First-principles data

CH2CHCH2(ads) → CH2CHCH(ads) + H(ads) on the Ir(111) surface; harmonic transition-state theory on rev-vdW-DF2 (remark: this method missed its lab check on barriers); log10 of the forward rate constant in s⁻¹ (200 °C) 8.6; log10 of the forward rate constant in s⁻¹ (300 °C) 9.2; log10 of the forward rate constant in s⁻¹ (400 °C) 9.7; log10 of the backward rate constant in s⁻¹ (300 °C, per site at unit coverages) 7.7